Calculations on Ba2MnO6Ta [I4/mmm, No. 139] (absolute temperature 300 K) with r²SCAN+U yield a lattice thermal conductivity (κl) along [100] of 7.6 W m⁻¹ K⁻¹, a κL,b of 7.6 W m⁻¹ K⁻¹ and a κL along c of 5.3 W m⁻¹ K⁻¹.
With r²SCAN+U and HSE06, we obtain for B2CrF8 [C2/c, No. 15] an ωLO,max of 1286 cm-1.